Within DFT (r2SCAN), hexagonal IrZn2Ga in P6_3/mmc, no. 194 is found to have a field gradient Vzz (Ir) of -15.6 ×10²¹ V/m², a field gradient's asymmetry (Ir) of 0.00, a quadrupole coupling size (Ir) of 308 MHz and a highest NQR line (Ir) of 154 MHz. Within DFT (r2SCAN), Ca2PtGe3 in P6/mmm is found to have a field gradient Vzz (Pt) of 39.1 ×10²¹ V/m², a field gradient's asymmetry (Pt) of 0.00 and a field gradient's asymmetry (Ge) of 0.61. monoclinic Pd6AuIn in C2/m, no. 12 was studied in DFT (r2SCAN), where its field gradient Vzz (Au) equals -0.86 ×10²¹ V/m², its field gradient's asymmetry (Au) equals 0.03, its quadrupole coupling size (Au) equals 11.4 MHz, its highest NQR line (Au) equals 5.69 MHz and its field gradient's asymmetry (In) equals 0.08. Within r²SCAN+rVV10, monoclinic La4IrPS2 in P2/m, no. 10 is found to have a field gradient Vzz (Ir) of 29.3 ×10²¹ V/m², a field gradient's asymmetry (Ir) of 0.20, a quadrupole coupling size (Ir) of 579 MHz and a highest NQR line (Ir) of 291 MHz. orthorhombic Sr2NiIrGe2 in Ibam, no. 72 was studied in r²SCAN+rVV10, where its field gradient Vzz (Ir) equals -8.20 ×10²¹ V/m², its field gradient's asymmetry (Ir) equals 0.30, its quadrupole coupling size (Ir) equals 162 MHz and its highest NQR line (Ir) equals 82.1 MHz. Within DFT (r2SCAN), tetragonal CaPt2B2C in I4/mmm, no. 139 is found to have a field gradient Vzz (Pt) of 31.2 ×10²¹ V/m² and a field gradient's asymmetry (Pt) of 0.00. Within DFT (r2SCAN), La2RhIrAs2O2 in P-4m2 is found to have a field gradient Vzz (Rh) of 0.36 ×10²¹ V/m². triclinic C28H26FeN4O18 in P-1, no. 2 was studied in r²SCAN+rVV10, where its field gradient Vzz (Fe) equals 10.0 ×10²¹ V/m² and its field gradient's asymmetry (Fe) equals 0.83. K2HgBr2Cl2 in Pbam was studied in r²SCAN+rVV10, where its field gradient Vzz (Hg) equals -17.4 ×10²¹ V/m² and its field gradient's asymmetry (Hg) equals 0.28. Within DFT (r2SCAN), GeIrO4 in Cmmm is found to have a field gradient Vzz (Ir) of -20.0 ×10²¹ V/m² and a field gradient's asymmetry (Ir) of 0.32. BaPt2Ga in Pmmn was studied in DFT (r2SCAN), where its field gradient Vzz (Pt) equals 26.8 ×10²¹ V/m² and its field gradient's asymmetry (Pt) equals 0.32. Within DFT (r2SCAN), Ba6PtAu in P-31c is found to have a field gradient Vzz (Ba) of -7.85 ×10²¹ V/m², a field gradient's asymmetry (Ba) of 0.31, a quadrupole coupling size (Ba) of 44.8 MHz, a highest NQR line (Ba) of 22.8 MHz, a field gradient Vzz (Pt) of 0.76 ×10²¹ V/m² and a field gradient's asymmetry (Pt) of 0.00. hexagonal LaPt2Ga in P6_3/mmc, no. 194 was studied in DFT (r2SCAN), where its field gradient Vzz (Pt) equals 17.9 ×10²¹ V/m² and its field gradient's asymmetry (Pt) equals 0.00. tetragonal Cu2Au in I4/mmm, no. 139 was studied in DFT (r2SCAN), where its field gradient Vzz (Au) equals -7.62 ×10²¹ V/m² and its field gradient's asymmetry (Au) equals 0.00. Within DFT (r2SCAN), monoclinic NiIrCu2 in C2/m, no. 12 is found to have a field gradient Vzz (Ir) of 6.41 ×10²¹ V/m² and a field gradient's asymmetry (Ir) of 0.73. Within r²SCAN+rVV10, monoclinic CoAuTe4 in P2/m, no. 10 is found to have a field gradient Vzz (Au) of 24.7 ×10²¹ V/m² and a field gradient's asymmetry (Au) of 0.32. hexagonal Y2Ru3Ir in P6_3/mmc, no. 194 was studied in DFT (r2SCAN), where its field gradient Vzz (Ir) equals -15.3 ×10²¹ V/m², its field gradient's asymmetry (Ir) equals 0.00, its quadrupole coupling size (Ir) equals 303 MHz and its highest NQR line (Ir) equals 151 MHz. AuZn2 in Cmcm was studied in DFT (r2SCAN), where its field gradient Vzz (Au) equals -6.19 ×10²¹ V/m², its field gradient's asymmetry (Au) equals 0.21, its quadrupole coupling size (Au) equals 81.9 MHz and its highest NQR line (Au) equals 41.3 MHz. Within DFT (r2SCAN), ScZrIr in Pnma is found to have a field gradient Vzz (Ir) of 20.4 ×10²¹ V/m², a field gradient's asymmetry (Ir) of 0.21, a quadrupole coupling size (Ir) of 403 MHz and a highest NQR line (Ir) of 203 MHz. tetragonal Pd2Cu5Au in I4/mmm, no. 139 was studied in DFT (r2SCAN), where its field gradient Vzz (Au) equals 13.3 ×10²¹ V/m² and its field gradient's asymmetry (Au) equals 0.00. Within r²SCAN+rVV10, Sr2HgO2I2 in C2/m is found to have a field gradient Vzz (Hg) of -64.9 ×10²¹ V/m² and a field gradient's asymmetry (Hg) of 0.15. Within DFT (r2SCAN), cubic Laves phase HoPt2 is found to have a field gradient Vzz (Pt) of -24.8 ×10²¹ V/m² and a field gradient's asymmetry (Pt) of 0.00. Within DFT (r2SCAN), monoclinic V2Ni8Pt in C2/m, no. 12 is found to have a field gradient Vzz (Pt) of -16.1 ×10²¹ V/m² and a field gradient's asymmetry (Pt) of 0.11. Within r²SCAN+rVV10, tetragonal AgAu2GeTe4 in I-42m, no. 121 is found to have a field gradient Vzz (Au) of -1.78 ×10²¹ V/m², a field gradient's asymmetry (Au) of 0.00, a quadrupole coupling size (Au) of 23.6 MHz and a highest NQR line (Au) of 11.8 MHz. Within DFT (r2SCAN), hexagonal Y2Sc6Zr in P6/mmm, no. 191 is found to have a field gradient Vzz (Y) of 6.90 ×10²¹ V/m², a field gradient's asymmetry (Y) of 0.48, a field gradient Vzz (Sc) of 2.06 ×10²¹ V/m², a field gradient's asymmetry (Sc) of 0.24, a quadrupole coupling size (Sc) of 10.9 MHz and a highest NQR line (Sc) of 2.33 MHz. Within DFT (r2SCAN), monoclinic Na3Ca2OsO6 in C2/m, no. 12 is found to have a field gradient Vzz (Os) of -3.82 ×10²¹ V/m² and a field gradient's asymmetry (Os) of 0.07. Sr3PtSn3 in C2/m was studied in DFT (r2SCAN), where its field gradient Vzz (Pt) equals 15.9 ×10²¹ V/m² and its field gradient's asymmetry (Pt) equals 0.18. BaSrAu4 in Immm was studied in DFT (r2SCAN), where its field gradient Vzz (Au) equals 26.8 ×10²¹ V/m², its field gradient's asymmetry (Au) equals 0.07, its quadrupole coupling size (Au) equals 354 MHz and its highest NQR line (Au) equals 177 MHz. tetragonal Li3Au4Al in I4/mmm, no. 139 was studied in DFT (r2SCAN), where its field gradient Vzz (Au) equals 9.08 ×10²¹ V/m², its field gradient's asymmetry (Au) equals 0.32, its quadrupole coupling size (Au) equals 120 MHz and its highest NQR line (Au) equals 61.1 MHz. CaIr4Zn8 in I4/mmm was studied in DFT (r2SCAN), where its field gradient Vzz (Ir) equals -31.2 ×10²¹ V/m² and its field gradient's asymmetry (Ir) equals 0.15. Within DFT (r2SCAN), Zr2MoIr in P4/mmm is found to have a field gradient Vzz (Ir) of 26.4 ×10²¹ V/m², a field gradient's asymmetry (Ir) of 0.00, a quadrupole coupling size (Ir) of 520 MHz and a highest NQR line (Ir) of 260 MHz. tetragonal CaAgAu2Ga in I-4m2, no. 119 was studied in DFT (r2SCAN), where its field gradient Vzz (Au) equals -25.9 ×10²¹ V/m², its field gradient's asymmetry (Au) equals 0.14, its quadrupole coupling size (Au) equals 342 MHz and its highest NQR line (Au) equals 172 MHz.